First-principles data

crystal  system  theory  remark  result
bare Ru(0001)  reaction [C4H9S]* + Hf(OtBu)4 → OtBu* + [C4H9S]Hf(OtBu)3 (Hf(OtBu)4 = tetrakis(tert-butoxo)hafnium) at a full inhibitor layer of butanethiol (bound by BuSH → C4H9S* + ½ H2; 5.7 per nm²), 1.57 nm² cell, gas at 10 Pa  transition-state theory on rev-vdW-DF2//r2SCAN+rVV10  not checked against measurements; a surface atom is drawn up, over an unknown barrier; an inhibitor lifts off the surface, over an unknown barrier; from a constrained structure, not a true saddle; the final products' energy is unknown; with estimated vibrations  common logarithm of the net per-site reaction rate in s⁻¹ at 150 °C, competition from other reactions ignored -97.7; common logarithm of the net per-site reaction rate in s⁻¹ at 250 °C, competition from other reactions ignored -80.0; common logarithm of the net per-site reaction rate in s⁻¹ at 350 °C, competition from other reactions ignored -68.0
a-HfO2 slab with 6.7 surface OH per nm²  reaction Hf(NMe2)4 → HfC8H24N4(H)* (in which the surface's O-H bond parts, with what it took from the surface in brackets; Hf(NMe2)4 = tetrakis(dimethylamido)hafnium) at a full inhibitor layer of acetylacetone (enol) (bound by Hacac + OH* → C5H7O2* + H2O; 3.3 per nm²), less one molecule per cell,, cell footprint 1.19 nm², gas pressure set to 10 Pa  transition-state theory on optB88-vdW//r2SCAN+rVV10  not checked against measurements; from a constrained structure, not a true saddle; one patch of a glass that a learned potential made; the product can fall back, so it assumes a further step that takes 1 s; the top may be a constrained point on the way into the layer; with estimated vibrations  common logarithm of the net per-site reaction rate in s⁻¹ at 150 °C, competition from other reactions ignored -11.4; common logarithm of the net per-site reaction rate in s⁻¹ at 250 °C, competition from other reactions ignored -13.2; common logarithm of the net per-site reaction rate in s⁻¹ at 350 °C, competition from other reactions ignored -14.4
dried a-SiO2 with strained, exposed Si sites and 1.4 free OH/nm²  reaction MoO2Cl2 → MoO2Cl2* (in which the surface's O-Si bond parts) at a full inhibitor layer of butanethiol (bound by BuSH → C4H9S* + H*; 0.7 per nm²), cell footprint 1.45 nm², gas pressure set to 10 Pa  transition-state theory on rev-vdW-DF2//r2SCAN+rVV10  not checked against measurements; an unconfirmed saddle; one patch of a glass that a learned potential made; the product can fall back, so it assumes a further step that takes 1 s; the slab has a lower form; with estimated vibrations  common logarithm of the net per-site reaction rate in s⁻¹ at 250 °C, competition from other reactions ignored -2.0; common logarithm of the net per-site reaction rate in s⁻¹ at 400 °C, competition from other reactions ignored -4.7; common logarithm of the net per-site reaction rate in s⁻¹ at 550 °C, competition from other reactions ignored -6.4
bare (111) face of copper  reaction [CH3O3S]* + HfCl4 → Cl* + [CH3O3S]HfCl3* at a full inhibitor layer of methanesulfonic acid (bound by MeSO3H → CH3SO3* + ½ H2; 5.4 per nm²), cell footprint 1.48 nm², gas pressure set to 10 Pa  transition-state theory on r2SCAN+rVV10  not checked against measurements; the reference layer relaxed to a lower form; with estimated vibrations  common logarithm of the net per-site reaction rate in s⁻¹ at 150 °C, competition from other reactions ignored -1.4; common logarithm of the net per-site reaction rate in s⁻¹ at 250 °C, competition from other reactions ignored -0.9; common logarithm of the net per-site reaction rate in s⁻¹ at 350 °C, competition from other reactions ignored -0.6